Calculated properties

Task: estimate the r²SCAN+rVV10 result for Cmcm YGe (010) on an Ibam Ti6Ge5 (011) substrate.
Answer: work of separation (WoS) 2.41 J/m2, shortest nearest-neighbor distance across the interface 2.50 Å and work function of the film minus that of the substrate 0.57 eV

Task: estimate the HSE06 + spin-orbit coupling result for the AlxGa1−xN (x = 0.5)/In0.1875Al0.75Ga0.0625N heterojunction, strained to GaN (0001) (remark: this method failed a lab check: barrier for holes).
Answer: VBO (first layer − the second layer) 0.046 eV

Task: estimate the r²SCAN+rVV10 result for a film of Mo (110) on NbC (110).
Answer: interfacial cleavage energy 4.84 J/m2, work of adhesion (lesser of the work of separation and twice the metal surface energy) 4.84 J/m2, contact angle 64 degrees and equilibrium interfacial distance d0 1.48 Å

Task: estimate the r2SCAN meta-GGA result for RuSb deposited on 4H-SiC (0001).
Answer: energy per unit interface area 1.24 J/m2

Q: What does a dielectric-dependent hybrid + spin-orbit coupling give for the BaxSr1−xTiO3 (x = 0.5)/SrSnxTi1−xO3 (x = 0.75) heterojunction, strained to SrTiO3 (001)?
A: The VBO (first layer − the second layer) is 0.795 eV, the calculated band gap Eg of the first layer is 3.300 eV and the calculated band gap Eg of the second layer is 5.517 eV.

Task: estimate the r²SCAN+rVV10 result for P63/mmc Ti (10-10) on a Pbcn FeAl3Si2 (100) substrate.
Answer: work of separation (WoS) 4.06 J/m2, shortest nearest-neighbor distance across the interface 2.57 Å and work function of the film minus that of the substrate -0.61 eV

Task: estimate the r2SCAN meta-GGA result for amorphous Mg0.9Sc0.1O1.05 on 4H-SiC (remark: a learned potential made the glass).
Answer: dielectric film density 2.980 g/cm³ and ion-clamped dielectric constant of the insulator 3.023

Q: What does r²SCAN with HSE06 band edges give for WSi2 deposited on Si (110), with Be segregation (remark: this method failed its lab check)?
A: The Ec − EF at the interface is 0.59 eV and the EF − Ev at the interface is 0.53 eV.

Q: What does r²SCAN+rVV10 give for Cmcm TaB (001) on a Fm-3m ZrO2 (111) substrate (remark: this method failed a lab check: work of separation)?
A: The work of separation (WoS) is 1.73 J/m2.

Task: estimate the r²SCAN+rVV10 result for Fd-3m MgCu2(110) on P6/mmm NbAu2(10-11).
Answer: work of separation (WoS) 2.97 J/m2, shortest nearest-neighbor distance across the interface 2.41 Å and work function of the film minus that of the substrate -0.70 eV

Task: estimate the r²SCAN+rVV10 result for Im-3m Nb (110) on a P2/c ScTaO4 (010) substrate.
Answer: shortest nearest-neighbor distance across the interface 2.19 Å and potential step due to the interface dipole 0.97 eV

Task: estimate the r²SCAN+rVV10 with HSE06 band edges result for I41/amd CaCrO4 (100) covered by P-3m1 Ge2As2Te5 (0001).
Answer: VBO (film − the substrate) 3.30 eV and CBO (film − the substrate) 0.19 eV

Q: What does r2SCAN meta-GGA give for crystalline Nb3TaN4 on amorphous HfO2 (remark: a learned potential made the glass)?
A: The separated-electrode WF is 2.920 eV and the unrelaxed work of adhesion is 2.344 J/m2.

Task: estimate the r2SCAN meta-GGA result for PtTe2 deposited on AlN (0001).
Answer: energy per unit interface area 1.96 J/m2

Task: estimate the r2SCAN meta-GGA result for Sb in place of Si at the interface of NiSi2(111) on Si(111), type B (0.49×10¹⁴ per cm²) (remark: a nearly equal site gives another shift; the reference site may not be converged; an idealized interface; this method failed its lab check).
Answer: segregation energy relative to bulk silicon -0.36 eV and bulk-to-interface segregation energy ΔE_seg (NiSi2 bulk reference) -1.44 eV

Q: What does r²SCAN with HSE06 band edges give for V3B2 on Ge(111) (remark: this method failed its lab check)?
A: The Ec − EF at the interface is 0.66 eV and the EF − Ev at the interface is -0.01 eV.

Q: What does r2SCAN meta-GGA give for Mg3Ir deposited on amorphous ZrO2 (remark: a learned potential made the glass)?
A: The separated-electrode WF is 3.290 eV.

Task: estimate the a dielectric-dependent hybrid + spin-orbit coupling result for the β-AlxIn1−xGaO3 (x = 0.5)/β-Al0.25In0.5Ga1.25O3 heterojunction, strained to β-In0.25Ga1.75O3 (010).
Answer: CBO (second layer − the first layer) -0.171 eV, calculated band gap Eg of the first layer 4.692 eV and calculated band gap Eg of the second layer 4.566 eV

Task: estimate the r²SCAN+rVV10 with HSE06 band edges result for Pt(111) on Si2N2O(110) (sinoite structure).
Answer: Ec − EF at the interface 4.58 eV

Q: What does r²SCAN+rVV10 with HSE06 band edges give for I-42d CuInS2 (103) covered by I-42d CuAlS2 (103) (remark: not checked against measurements)?
A: The VBO (film − the substrate) is -0.33 eV and the CBO (film − the substrate) is 1.62 eV.

Q: What does r2SCAN meta-GGA give for CoSi2 deposited on Ge (110)?
A: The energy per unit interface area is 1.35 J/m2.

Q: What does r2SCAN meta-GGA give for crystalline W3AlN4 deposited on amorphous HfSiO4, with 4.5 O/nm² at the interface (remark: a learned potential made the glass)?
A: The separated-electrode WF is 5.249 eV.

Task: estimate the dielectric-dependent PBE0 result for the amorphous HfxSn1−xO2 (x = 0.8)/4H-SiC interface (remark: a learned potential made the glass).
Answer: calculated Eg (insulator) 5.253 eV

Task: estimate the r²SCAN+rVV10 result for Pm-3n Nb3Te (110) on a P-4m2 Si3Ge (112) [diamond structure (110)] substrate (remark: this method failed a lab check: work of separation).
Answer: work of separation (WoS) 4.60 J/m2

Q: What does r²SCAN+rVV10 with HSE06 band edges give for Pm-3m Ba3SnO (100)/Pnma Ca2GeO4 (010) (remark: this method failed a lab check: a barrier's change between two metals on one substrate)?
A: The Ec − EF at the interface is 0.44 eV and the EF − Ev at the interface is 5.01 eV.

Task: estimate the r2SCAN meta-GGA result for Pd5B2 deposited on diamond (001).
Answer: energy per unit interface area 4.07 J/m2

Task: estimate the r²SCAN with HSE06 band edges result for PtGe deposited on GaN (10-10) (remark: this method failed its lab check).
Answer: Ec − EF at the interface 0.94 eV and EF − Ev at the interface 2.22 eV

Q: What does r²SCAN with hybrid band edges give for the amorphous Hf0.8La0.2O1.38N0.35/4H-SiC interface (remark: a learned potential made the glass; this method failed a lab check: barrier for electrons)?
A: The CBO (insulator − the semiconductor) is 0.334 eV.

Q: What does r2SCAN meta-GGA give for Lu3Si5 deposited on Si (001), with S segregation?
A: The energy per unit interface area is 0.53 J/m2.

Task: estimate the r²SCAN+rVV10 result for P63/mmc Cr2AlC (0001) on a P3121 AlPO4 (0001) substrate.
Answer: shortest nearest-neighbor distance across the interface 2.02 Å and potential step due to the interface dipole -0.72 eV

Q: What does r²SCAN+rVV10 with HSE06 band edges give for Pnma Ca2Ge (100) covered by R-3m SnSb2Te4 (0001)?
A: The VBO (film − the substrate) is -0.24 eV and the CBO (film − the substrate) is -0.71 eV.

Q: What does r²SCAN+rVV10 give for P4/mbm YB4 (100) on a R-3m RbTmS2 (0001) substrate?
A: The shortest nearest-neighbor distance across the interface is 3.03 Å and the potential step due to the interface dipole is 3.02 eV.